We ran HSE on an arsenic-for-oxygen substitution (As_{O}) in baddeleyite-type HfO2 (on O bonded to 3 Hf at 2.08 Å on average, magnetization 0 μB per cell at charge +5 and 1 μB per cell at charge +4, not the lowest-energy form at charge +4) (remark: it has rearranged away from the named sites; one charge is never the lowest (negative U); such values missed their lab check) and found that its E_rel (q = +5, from the q = +4 geometry) is 2.29 eV, its Huang–Rhys factor on the q = +5 potential energy surface, starting from the q = +4 structure is 55, its effective phonon energy ħΩ in charge state +5, along the +5/+4 configuration coordinate is 39 meV, its E_rel (q = +4, from the q = +5 geometry) is 1.11 eV, its Huang–Rhys factor on the q = +4 potential energy surface, starting from the q = +5 structure is 52 and its effective phonon energy ħΩ in charge state +4, along the +5/+4 configuration coordinate is 17 meV.